Compound & Case & Method & Remark & Result \\
\hline
SiH3(NMe2) adsorbed on Ir(111), with a quarter layer of O in fcc hollows (2×2) & coverage 0.98 per nm², intact & vdW-DF2 & not checked against measurements; at best metastable, as a reacted form is lower in r2SCAN+rVV10 & adsorbate binding energy E$_{b}$ (more negative = stronger binding) -0.78 eV \\
a-In–Ga–Zn–O with cation ratio In:Ga:Zn = 1:3:2 & O atom (bonded to 2 Ga and 1 Zn; 3.75 Å from the defect) at interstitial H (charge -1; as a hydroxyl; nearest metals Zn at 2.6 Å, In at 2.6 Å, In at 2.7 Å, Ga at 3.0 Å and Ga at 3.1 Å) & HSE06 on r2SCAN geometries & such values missed their lab check; a learned potential made the glass; metals trap two of the electrons, and in HSE06 such forms are almost never as stable as charge +1 & NQCC C_Q for ¹⁷O -3.49 MHz \\